Calculated properties

Crystal	Space group	System	Functional	Calculated largest gap near EF [eV]	Calculated highest occupied to lowest unoccupied eigenvalue gap [eV]
BiLiSe2	R-3m	-	PBE+D3(BJ)	1.008	1.008
SSeW	-	Br replacing Se (Br_Se) in a sheet, substituted fraction x = 1/12	DFT (PBEsol)	1.531	0.000
Mg4S2SeTe	Imma	P replacing S (P_S) (site 1 of 2), substituted fraction x = 1/8	revTPSS	0.733	0.000
ordered In0.25Ga0.75S	P3m1	Zn replacing In (Zn_In), substituted fraction x = 1/4	optB88-vdW	1.006	0.000